compound & space group & theory & result \\
\hline
WFeP & Pnma & PBE & smallest principal plasma frequency 1.82 eV; maximum plasma frequency over all directions 2.43 eV; root-mean-square band velocity at E$_F$ 1.69 10⁵ m/s; product of bulk resistivity and electron mean free path 20.5 10⁻¹⁶ Ω m²; best-axis resistivity scaling figure of merit ρ$_0$ × λ 15.0 10⁻¹⁶ Ω m²; resistivity–mean free path product along the least favorable axis 26.0 10⁻¹⁶ Ω m² \\
YbZnSi & P-6m2 & r2SCAN & formation energy from the elements -0.56 eV atom⁻¹ \\
CaGaGe & P6$_3$/mmc & PBEsol & formation energy from the elements -0.57 eV atom⁻¹ \\
KB$_2$F$_7$ & Cm & r2SCAN+rVV10 & total magnetic moment per atom 0.00 μB per atom \\